C3H12BN [No. 160] was studied in HSE, where its calculated Eg (direct) equals 8.09 eV and its calculated E_gap with SO coupling equals 7.99 eV.

Sn9 Sr1 Y2 [No. 123] was studied in r²SCAN, where its elastic modulus c11 equals 72.2 GPa, its elastic modulus c12 equals 47.5 GPa, its elastic modulus c13 equals 46.6 GPa, its elastic modulus c33 equals 77.8 GPa, its elastic modulus c44 equals 31.4 GPa and its elastic modulus c66 equals 25.7 GPa.